First-principles data

crystal; symmetry; functional; remark; total magnetic moment per atom [μ_B/atom]
Ag3AuSiO4; P-1; r²SCAN; -; 0.00
Cu2Ti5O11; No. 1; r²SCAN+U; -; 0.00
wurtz-stannite Cu2HgSiSe4; -; r²SCAN; -; 0.00
Ti5C4N; C2/m; r²SCAN; -; 0.00
4H-gallium antimonide; -; r²SCAN; -; 0.00
Ag2Cd2P3S9; No. 12; HSE06; -; 0.00
Zr5N6; No. 12; r²SCAN; -; 0.00
Ni2GeAs; No. 166; r²SCAN+rVV10; -; 0.00
NiIr2Zn2GeSb; No. 129; r²SCAN; -; 0.00
Li2CaC3; No. 139; r²SCAN; -; 0.00
BaTi4O6; No. 123; r²SCAN+U; -; 0.00
Sc3Ru5Si; No. 166; r²SCAN; the magnetic order is undecided; 0.19
TaMo2B2; No. 127; r²SCAN+rVV10; -; 0.00
CdInAsTe; R3m; r²SCAN+rVV10; -; 0.00
Na12Nb4O15(O2); No. 8; HSE06; -; 0.00
ScRhSe; No. 216; r²SCAN; -; 0.00
Sr5Sn3; No. 140; r²SCAN; -; 0.00
Sm9Fe8Ge12O48; No. 1; r²SCAN+U; "4f moments left out; the magnetic order is undecided"; 0.00
SrYSc2GaSiS2; No. 59; r²SCAN; -; 0.00
NaSrCaSiO4F; No. 69; r²SCAN; -; 0.00
Ca15ZnO16; No. 141; r²SCAN0; -; 0.00
Ba4Mo3S7; No. 225; r²SCAN; -; 0.00
NaY5W12O32; No. 10; r²SCAN; -; 0.00
Y5AlSi6O21; No. 1; PBE0; -; 0.00
Mo3OS3; No. 148; r²SCAN; -; 0.00
La2GeO4S; No. 57; HSE06; -; 0.00
Pb2ZnSeF4; No. 44; r²SCAN; -; 0.00
ordered TaRu2Sn0.5Ge0.5; No. 123; r²SCAN; -; 0.00
Ni9GeIr4Te25; No. 143; r²SCAN; -; 0.00
K19BaO(CN2)8F3; No. 8; r²SCAN+rVV10; -; 0.00
CsPrF4; No. 166; r²SCAN+rVV10; 4f moments left out; 0.00
Mg5Sc10Zr2Te21Se3; No. 156; r²SCAN+rVV10; -; 0.00